Simulation summary

Formula	Case	Method	Remark	Result
gaseous HN(CH3)2	10 Pa in 100 Pa of N2	unimolecular rate theory on PBE0-D3(BJ)	the same calculation in ωB97M-V missed its lab check on main-group rates	log10(k_max / s⁻¹) for total one-step unimolecular decomposition at 100 °C, with k_max an upper bound -27.4; log10(k_max / s⁻¹) for total one-step unimolecular decomposition at 200 °C, with k_max an upper bound -17.8; log10(k_max / s⁻¹) for total one-step unimolecular decomposition at 300 °C, with k_max an upper bound -11.6; log10(k_max / s⁻¹) for total one-step unimolecular decomposition at 400 °C, with k_max an upper bound -7.4; temperature where the upper bound to the summed rate of one-step unimolecular decomposition pathways equals 0.01 s⁻¹ 610 °C
gaseous AlI3	10 Pa mixed with 100 Pa of N2	unimolecular rate theory on ωB97M-V//PBE0-D3(BJ)	this method missed its lab check on main-group rates; faster routes may be missing	log10(k_max / s⁻¹) for total one-step unimolecular decomposition at 100 °C, with k_max an upper bound -30.8; log10(k_max / s⁻¹) for total one-step unimolecular decomposition at 200 °C, with k_max an upper bound -21.0; log10(k_max / s⁻¹) for total one-step unimolecular decomposition at 300 °C, with k_max an upper bound -15.3; log10(k_max / s⁻¹) for total one-step unimolecular decomposition at 400 °C, with k_max an upper bound -11.3
gaseous ZnBr2	10 Pa mixed with 100 Pa of N2	unimolecular rate theory on r²SCAN-D4//PBE0-D3(BJ)	the same calculation in ωB97M-V missed its lab check on main-group rates	log10(k_max / s⁻¹) for total one-step unimolecular decomposition at 100 °C, with k_max an upper bound -39.9; log10(k_max / s⁻¹) for total one-step unimolecular decomposition at 200 °C, with k_max an upper bound -29.2; log10(k_max / s⁻¹) for total one-step unimolecular decomposition at 300 °C, with k_max an upper bound -22.3; log10(k_max / s⁻¹) for total one-step unimolecular decomposition at 400 °C, with k_max an upper bound -17.5
gaseous Al(iPr-amd)Cl2	10 Pa in 100 Pa of N2, iPr-amd: N,N'-diisopropylacetamidinate	unimolecular rate theory on PBE0-D3(BJ)	the same calculation in ωB97M-V missed its lab check on main-group rates	log10(k_max / s⁻¹) for total one-step unimolecular decomposition at 100 °C, with k_max an upper bound -21.5; log10(k_max / s⁻¹) for total one-step unimolecular decomposition at 200 °C, with k_max an upper bound -14.0; log10(k_max / s⁻¹) for total one-step unimolecular decomposition at 300 °C, with k_max an upper bound -8.5; log10(k_max / s⁻¹) for total one-step unimolecular decomposition at 400 °C, with k_max an upper bound -4.3; temperature where the upper bound to the summed rate of one-step unimolecular decomposition pathways equals 0.01 s⁻¹ 470 °C
gaseous CH4	10 Pa in 100 Pa of N2	unimolecular rate theory on PBE0-D3(BJ)	the same calculation in ωB97M-V missed its lab check on main-group rates	log10(k_max / s⁻¹) for total one-step unimolecular decomposition at 100 °C, with k_max an upper bound -46.3; log10(k_max / s⁻¹) for total one-step unimolecular decomposition at 200 °C, with k_max an upper bound -33.9; log10(k_max / s⁻¹) for total one-step unimolecular decomposition at 300 °C, with k_max an upper bound -25.8; log10(k_max / s⁻¹) for total one-step unimolecular decomposition at 400 °C, with k_max an upper bound -20.1
gaseous RuCl3	10 Pa mixed with 100 Pa of N2	unimolecular rate theory on r²SCAN-D4//PBE0-D3(BJ)	the same calculation in ωB97M-V missed its lab check on main-group rates; spin-orbit coupling is treated only roughly	log10(k_max / s⁻¹) for total one-step unimolecular decomposition at 100 °C, with k_max an upper bound -24.7; log10(k_max / s⁻¹) for total one-step unimolecular decomposition at 200 °C, with k_max an upper bound -16.9; log10(k_max / s⁻¹) for total one-step unimolecular decomposition at 300 °C, with k_max an upper bound -12.0; log10(k_max / s⁻¹) for total one-step unimolecular decomposition at 400 °C, with k_max an upper bound -8.5; temperature where the upper bound to the summed rate of one-step unimolecular decomposition pathways equals 0.01 s⁻¹ 755 °C
gaseous Co(CO)3(NO)	10 Pa in 100 Pa of N2	unimolecular rate theory on ωB97M(2)//PBE0-D3(BJ)	the same calculation in ωB97M-V missed its lab check on main-group rates; far from the other functionals	log10(k_max / s⁻¹) for total one-step unimolecular decomposition at 100 °C, with k_max an upper bound -18.7; log10(k_max / s⁻¹) for total one-step unimolecular decomposition at 200 °C, with k_max an upper bound -10.8; log10(k_max / s⁻¹) for total one-step unimolecular decomposition at 300 °C, with k_max an upper bound -5.6; log10(k_max / s⁻¹) for total one-step unimolecular decomposition at 400 °C, with k_max an upper bound -2.1; temperature where the upper bound to the summed rate of one-step unimolecular decomposition pathways equals 0.01 s⁻¹ 405 °C
gaseous Mo(C6H6)(CO)3	10 Pa mixed with 100 Pa of N2	unimolecular rate theory on CCSD(T)//PBE0-D3(BJ)	the same calculation in ωB97M-V missed its lab check on main-group rates	log10(k_max / s⁻¹) for total one-step unimolecular decomposition at 100 °C, with k_max an upper bound -10.9; log10(k_max / s⁻¹) for total one-step unimolecular decomposition at 200 °C, with k_max an upper bound -4.7; log10(k_max / s⁻¹) for total one-step unimolecular decomposition at 300 °C, with k_max an upper bound -0.7; log10(k_max / s⁻¹) for total one-step unimolecular decomposition at 400 °C, with k_max an upper bound 2.1; temperature where the upper bound to the summed rate of one-step unimolecular decomposition pathways equals 0.01 s⁻¹ 265 °C
gaseous WOCl3	10 Pa mixed with 100 Pa of N2	unimolecular rate theory on r²SCAN-D4//PBE0-D3(BJ)	the same calculation in ωB97M-V missed its lab check on main-group rates; a ground state's spin is unsure	log10(k_max / s⁻¹) for total one-step unimolecular decomposition at 100 °C, with k_max an upper bound -36.2; log10(k_max / s⁻¹) for total one-step unimolecular decomposition at 200 °C, with k_max an upper bound -25.2; log10(k_max / s⁻¹) for total one-step unimolecular decomposition at 300 °C, with k_max an upper bound -18.2; log10(k_max / s⁻¹) for total one-step unimolecular decomposition at 400 °C, with k_max an upper bound -13.4
gaseous Al(acac)I2	10 Pa in 100 Pa of N2, acac: acetylacetonate	unimolecular rate theory on r²SCAN-D4//PBE0-D3(BJ)	the same calculation in ωB97M-V missed its lab check on main-group rates; faster routes may be missing	log10(k_max / s⁻¹) for total one-step unimolecular decomposition at 100 °C, with k_max an upper bound -27.7; log10(k_max / s⁻¹) for total one-step unimolecular decomposition at 200 °C, with k_max an upper bound -17.3; log10(k_max / s⁻¹) for total one-step unimolecular decomposition at 300 °C, with k_max an upper bound -10.8; log10(k_max / s⁻¹) for total one-step unimolecular decomposition at 400 °C, with k_max an upper bound -7.1; temperature where the upper bound to the summed rate of one-step unimolecular decomposition pathways equals 0.01 s⁻¹ 605 °C
gaseous SiH3CH2CHCH2	10 Pa in 100 Pa of N2	unimolecular rate theory on ωB97M(2)//PBE0-D3(BJ)	the same calculation in ωB97M-V missed its lab check on main-group rates; faster routes may be missing	log10(k_max / s⁻¹) for total one-step unimolecular decomposition at 100 °C, with k_max an upper bound -25.0; log10(k_max / s⁻¹) for total one-step unimolecular decomposition at 200 °C, with k_max an upper bound -15.9; log10(k_max / s⁻¹) for total one-step unimolecular decomposition at 300 °C, with k_max an upper bound -10.0; log10(k_max / s⁻¹) for total one-step unimolecular decomposition at 400 °C, with k_max an upper bound -5.9; temperature where the upper bound to the summed rate of one-step unimolecular decomposition pathways equals 0.01 s⁻¹ 535 °C
gaseous Al(hfac)Cl2	10 Pa in 100 Pa of N2, hfac: hexafluoroacetylacetonate	unimolecular rate theory on CCSD(T)//PBE0-D3(BJ)	the same calculation in ωB97M-V missed its lab check on main-group rates; faster routes may be missing	log10(k_max / s⁻¹) for total one-step unimolecular decomposition at 100 °C, with k_max an upper bound -34.9; log10(k_max / s⁻¹) for total one-step unimolecular decomposition at 200 °C, with k_max an upper bound -23.2; log10(k_max / s⁻¹) for total one-step unimolecular decomposition at 300 °C, with k_max an upper bound -15.6; log10(k_max / s⁻¹) for total one-step unimolecular decomposition at 400 °C, with k_max an upper bound -10.2; temperature where the upper bound to the summed rate of one-step unimolecular decomposition pathways equals 0.01 s⁻¹ 650 °C